First-principles data

The band of the symmetric Ga-Cl stretch of Cl bonded to Ga (mixed with the Si-Ga stretch of Ga bonded to two Cl and Si; motion of the slab's own bonds; one mode per cell) at the reacting site after the step GaCl3(g) → GaCl2* + Cl* (at two bonded surface atoms (bare Si and bare Si)) on otherwise H-passivated (110) surface of Si (supercell cross-section 1.3 nm²) was studied in r²SCAN+rVV10 (remark: the product may have lower forms), where its mean internuclear distance r of the bonds taking part in the stretch equals 2.142 Å and its Cartesian harmonic force constant k coupling the two atoms along their bond equals 13.1 eV/Å².
Within GGA-PBEsol, the band of the C-C stretch of CH bonded to two C and Hf (mixed with the bend of CH bonded to two C and Hf; C-C stretch of CH3 bonded to C; the highest in wavenumber of 3 such; one mode per cell) at the reacting site after the step N-H* + Hf(MeCp)2Me(OMe) → N-Hf(MeCp)2(OMe)* + CH4 on β-phase Si3N4 (0001) surface with areal densities of 6.0 NH2/nm² and 6.0 NH/nm² (supercell cross-section 1.5 nm²) (remark: the product may have lower forms) is found to have a mean internuclear distance r of the bonds taking part in the stretch of 1.418 Å.
The band of the antisymmetric C-H stretch of CH3 bonded to O (6 modes per cell) at the reacting site before the step O-H* + O-Hf(OMe)3* → (O)2Hf(OMe)2* + MeOH (earlier: Hf(OMe)4 monomer binds at O-H and loses OMe as MeOH) on SiO2 (amorphous, surface OH: 4.1 nm⁻²) (supercell cross-section 1.5 nm²) was studied in GGA-PBEsol (remark: one small patch, and a learned potential made the glass), where its mean internuclear distance r of the bonds taking part in the stretch equals 1.106 Å.
Within rev-vdW-DF2, the band of the symmetric C-H stretch of CH3 bonded to N (mixed with the symmetric C-H stretch of CH2 bonded to N and Ru; one mode per cell) at the reacting site after the step NMe2* → MeN=CH2* + H* (earlier: NMe2 is adsorbed alone) on Ru(0001) (clean) (supercell cross-section 1.0 nm²) (remark: the product may have lower forms) is found to have a mean internuclear distance r of the bonds taking part in the stretch of 1.107 Å.
The band of the Mo-O stretch of O bonded to Mo and W (mixed with the W-O stretch of O bonded to Mo and W; one mode per cell) at the reacting site before the step MoO2Cl* → MoO2* + Cl* (earlier: MoO2Cl2 dissociates at its bond to Cl) on W(110) (clean) (supercell cross-section 1.1 nm²) was studied in GGA-PBEsol (remark: other bonds also changed, which the equation doesn't show), where its mean internuclear distance r of the bonds taking part in the stretch equals 1.866 Å.
The band of the Al-O stretch of OH bonded to Al (mixed with the bend of OH bonded to Al; motion of the slab's own bonds; 4 modes per cell) at the reacting site before the step O-H* + HfCl4 → O-HfCl3* + HCl on saturated AlN(10-10) with one Al–OH bond per topmost Al and one N–H bond per topmost N (supercell cross-section 0.9 nm²) was studied in rev-vdW-DF2, where its mean internuclear distance r of the bonds taking part in the stretch equals 1.752 Å.
Within r²SCAN+rVV10, the band of the Ge-H stretch of GeH bonded to three Ge (one mode per cell) beside the reacting site before the step GeH4(g) → GeH3* + H* (at two bonded surface atoms (bare Ge and bare Ge)) on otherwise H-passivated (110) surface of Ge (supercell cross-section 1.4 nm²) is found to have a mean internuclear distance r of the bonds taking part in the stretch of 1.550 Å and a Cartesian harmonic force constant k coupling the two atoms along their bond of 14.3 eV/Å².
The band of the Mo-O stretch of O bonded to two Cu and Mo (one mode per cell) at the reacting site after the step MoO2Cl2 → MoO2Cl* + Cl* on Cu(110) (clean) (supercell cross-section 1.1 nm²) was studied in r²SCAN+rVV10 (remark: the product may have lower forms), where its mean internuclear distance r of the bonds taking part in the stretch equals 1.810 Å and its Cartesian harmonic force constant k coupling the two atoms along their bond equals 24.5 eV/Å².
Within r²SCAN+rVV10, the band of the antisymmetric Hf-O stretch of O bonded to three Hf (mixed with the antisymmetric Hf-O stretch of O bonded to two Hf; the highest in wavenumber of 3 such; one mode per cell) at the reacting site after the step O-H* + (O)2HfCl2* → (O)3HfCl* + HCl (earlier: HfCl4 binds at O-H and loses Cl as HCl, then the grafted group loses Cl as HCl to another O-H; one surface proton had also moved) on hydroxylated m-HfO2(001) with 7.6 bridging OH/nm² (supercell cross-section 1.1 nm²) (remark: the product may have lower forms) is found to have a mean internuclear distance r of the bonds taking part in the stretch of 2.059 Å, a Cartesian harmonic force constant k coupling the two atoms along their bond of 9.4 eV/Å² and a proportion of the band due to the named motion of 54 %.
Within rev-vdW-DF2, the band of the antisymmetric Zn-F stretch of F bonded to three Zn (mixed with the skeletal bend at Zn bonded to four F and O; skeletal bend at Zn bonded to two F and two O; 10 modes per cell) on fluorinated wurtzite ZnO(10-10), with 11.9 F per nm² (supercell cross-section 1.3 nm²) is found to have a mean internuclear distance r of the bonds taking part in the stretch of 2.031 Å.
Within rev-vdW-DF2, the band of the antisymmetric C-H stretch of CH3 bonded to Si (6 modes per cell) at the reacting site after the step SiMe3(NMe2) → SiMe3* + NMe2* on bare Au(111) (1.2 nm² cell) (remark: the real surface's full reconstruction is left out; the product may have lower forms) is found to have a mean internuclear distance r of the bonds taking part in the stretch of 1.103 Å.
The band of the antisymmetric C-H stretch of CH2 bonded to C and N (2 modes per cell) at the reacting site before the step O-H* + O-SiH2(NEt2)* → (O)2SiH2* + HNEt2 (earlier: SiH2(NEt2)2 binds at O-H and loses NEt2 as HNEt2) on InGaZnO4 (amorphous, surface OH: 6.9 nm⁻²) (supercell cross-section 1.2 nm²) was studied in r²SCAN+rVV10 (remark: one small patch, and a learned potential made the glass), where its mean internuclear distance r of the bonds taking part in the stretch equals 1.096 Å and its Cartesian harmonic force constant k coupling the two atoms along their bond equals 28.9 eV/Å².